Calculated properties

## Y2SiO5(20-1) covered by Hf3Al3C5(0001)
r²SCAN+rVV10 with HSE06 band edges results
remark: this method failed a lab check: a barrier's change between two metals on one substrate
Schottky barrier Φ_n: 1.66 eV
Schottky barrier Φ_p: 4.90 eV